Relaxed structures from a DFT study of the ligand transfer F* + TiCl4 → Cl* + TiFCl3, which hands Cl to a top Al atom (originally bonded to 3 O and 3 F) on fluorinated α-Al2O3(0001), with 15.3 F per nm²

They can include metastable forms and reference structures, such as a clean host or a free molecule. Learned potentials proposed many of the starting structures, and made any amorphous part.

A slab (Al42Cl4F42O42Ti), relaxed in r2SCAN+rVV10 with the first 28 atoms held:
131
Lattice="12.5758 0 0 -6.2879 10.891 0 0 0 25" pbc="T T F"
F 10.91 0.639 6
F 1.387 1.123 6.001
F 3.873 1.349 6.001
F 6.419 2.195 6.001
F 9.472 2.679 6
F -0.618 2.905 6
F 1.928 3.751 6
F 4.981 4.235 6
F 7.466 4.461 6
F -2.563 5.307 6
F 0.489 5.791 6
F 2.975 6.017 6
F 5.521 6.863 6
F -4.002 7.347 6
F -1.516 7.573 6
F 1.03 8.419 6.001
F 4.082 8.903 6
F 6.568 9.129 6
F -3.462 9.975 6
F -0.409 10.459 6
F 2.077 10.684 6
Al 5.391 1.038 6.824
Al 0.899 2.593 6.824
Al 8.984 4.149 6.824
Al 4.492 5.705 6.824
Al 0.001 7.261 6.824
Al -4.491 8.817 6.824
Al 3.594 10.373 6.824
Al 2.696 0.519 7.153
Al 10.78 2.075 7.153
Al 6.289 3.63 7.153
Al 1.797 5.187 7.153
Al -2.694 6.742 7.153
Al 5.391 8.298 7.153
Al 0.899 9.854 7.153
O 4.28 0.077 8.066
O 6.778 0.557 8.066
O 9.605 0.924 8.066
O -0.212 1.632 8.065
O 2.287 2.112 8.066
O 5.113 2.48 8.066
O 7.873 3.188 8.066
O 10.371 3.668 8.066
O 0.622 4.036 8.066
O 3.382 4.744 8.066
O 5.88 5.223 8.066
O 8.707 5.591 8.066
O -1.11 6.3 8.066
O 1.388 6.78 8.066
O 4.215 7.147 8.066
O 6.975 7.855 8.066
O -3.103 8.335 8.066
O -0.277 8.703 8.066
O 2.483 9.412 8.065
O 4.982 9.892 8.066
O -4.768 10.259 8.066
Al 0.001 0 8.881
Al 8.085 1.556 8.881
Al 3.594 3.112 8.881
Al -0.897 4.668 8.881
Al 7.187 6.224 8.881
Al 2.695 7.779 8.881
Al -1.796 9.336 8.881
Al 5.391 1.038 9.426
Al 0.899 2.593 9.426
Al 8.984 4.149 9.426
Al 4.492 5.705 9.425
Al 0 7.261 9.426
Al -4.49 8.817 9.425
Al 3.594 10.373 9.425
O 8.362 0.114 10.241
O 11.189 0.483 10.241
O 1.112 0.961 10.241
O 3.871 1.669 10.242
O 6.697 2.039 10.242
O 9.198 2.517 10.243
O -0.621 3.224 10.242
O 2.206 3.594 10.242
O 4.706 4.073 10.242
O 7.464 4.781 10.242
O -2.286 5.15 10.243
O 0.214 5.629 10.243
O 2.971 6.336 10.241
O 5.8 6.706 10.24
O 8.299 7.185 10.242
O -1.519 7.892 10.243
O 1.307 8.262 10.241
O 3.807 8.74 10.239
O 6.565 9.448 10.241
O -3.183 9.818 10.241
O -0.684 10.297 10.242
Al 2.696 0.518 11.161
Al 10.781 2.075 11.163
Al 6.289 3.631 11.163
Al 1.798 5.186 11.164
Al -2.694 6.743 11.164
Al 5.39 8.297 11.159
Al 0.899 9.855 11.162
Al 8.086 1.557 11.476
Al 3.594 3.111 11.476
Al -0.897 4.668 11.477
Al 7.187 6.225 11.477
Al 2.696 7.779 11.476
Al -1.795 9.335 11.477
Al -6.288 10.89 11.476
F 7.058 0.401 12.311
F 9.6 1.242 12.311
F -0.485 1.467 12.312
F 2.565 1.956 12.31
F 5.109 2.799 12.311
F 7.6 3.025 12.311
F -1.925 3.512 12.312
F 0.617 4.355 12.311
F 3.108 4.579 12.311
F 6.158 5.07 12.311
F 8.701 5.911 12.312
F -1.383 6.136 12.312
F 1.669 6.625 12.313
F 4.214 7.459 12.302
F 6.701 7.694 12.31
F -2.825 8.181 12.311
F -0.28 9.022 12.311
F 2.212 9.251 12.306
F 5.251 9.736 12.304
F -4.77 10.574 12.306
F -2.281 10.804 12.31
Cl 3.38 8.504 15.298
Cl 6.657 9.889 15.279
Ti 4.888 9.52 16.487
Cl 10.378 0.522 17.193
Cl 5.423 8.274 18.184
